Simulation summary

## GaInS₂ in R3m, point defect V_S⁰ (next to 3 Ga), 28-atom cell
PBE+D3(BJ) results
mean outward shift of the defect site's first shell of neighbours: -0.222 Å
largest shift of a host atom: 0.247 Å

## In₅NP₃As in Imm2
r²SCAN+D3(BJ) results
volume: 24 Å³/atom

## magnesium tetrahydroaluminate, isolated sheet
SCAN results
ionization energy: 8.2 eV

## Fe3Co4 in I4mm, Pd substituting for Co (site 3 of 4), 12.5% Pd
DFT-PBEsol results
lattice constant a: 2.780 Å
lattice constant c: 20.32 Å
mean distance from the doped site to its 8 nearest neighbours: 2.518 Å
change in volume per atom: 3.451 %

## strontium sulphite in P2₁/m
DFT-PBE results
mean distance from Sr to its 9 nearest neighbours: 2.736 Å

## Bi2Sb2PO4Cl in Cm
MACE-MPA-0 (machine-learned potential) results
highest zone-centre vibration of the computed cell: 530.4 cm⁻¹

## AlInN₂ in Pmn2₁
DFT (LDA) results
volume: 12 Å³/atom

## GaInPAs, slab model of the (112̄0) surface, about 8 Å thick (on the ordered crystal's own axes), with N for the outermost As
DFT-PBEsol results
ionization energy: 5.2 eV

## lanthanum chromium oxide in R3̄c, point defect Fe_Cr, 1 in 6
DFT-PBE results
net spin moment of the cell: 2 μB
largest spin moment on one atom: 3.635 μB

## As₄P₃Br₃ in Cm, isolated sheet, 1 layer
PBEsol+D3 results
remark: doubtful
ionization energy: 5.1 eV

## CdBr2 in P-4m2
SevenNet-l3i5+D3(BJ) (machine-learned potential) results
volume: 34 Å³/atom

## beta-NaFeO2-type magnesium silicon nitride, (010) surface plane, 16.2 Å film
LAK results
ionization energy: 5.7 eV